Computed values

r2SCAN+rVV10 predicts that an F atom (in FXe; bonded to Xe) of reacted XeF2 (split into FXe (on O) and F (on In)) on clean bixbyite In$_{2}$O$_{3}$(111) surface (coverage 0.56 per nm²) (remark: other products may be lower) has an internuclear distance of the fluorine-xenon bond of 2.02 Å and a Δz above the uppermost heavy atom of the adsorbate-free surface of 4.2 Å.